{"compound": "Ag3Al6Zn2", "space_group": "R-3m, No. 166", "system": "substitutional magnesium on the zinc site (Mg(Zn)), 1 in 8", "method": "optPBE-vdW", "remark": "doubtful: it includes the strain energy of another functional's geometry", "substitution energy [eV]": -0.2}